a-Al<sub>2</sub>O<sub>3</sub> slab with 7.2 surface OH per nm², SnCl4 adsorbed, 1.11 nm² periodic slab, gas held at 10 Pa by transition-state theory on rev-vdW-DF2//r2SCAN+rVV10 (remark: not checked against measurements; one patch of a glass that a learned potential made; the slab has a lower form) → log10 of the equilibrium fractional coverage by the intact molecule, ignoring reactions (250 °C) -2.7
amorphous HfO2 with 6.7 OH per nm², MoCl5 adsorbed on a full inhibitor layer of butanethiol (bound by BuSH + OH* → C4H9S* + H2O; 3.3 per nm²), 1.19 nm² cell, gas at 10 Pa by transition-state theory on optB88-vdW//r2SCAN+rVV10 (remark: not checked against measurements; one patch of a glass that a learned potential made; with estimated vibrations) → log10 of the equilibrium fractional coverage by the intact molecule, ignoring reactions (400 °C) -3.0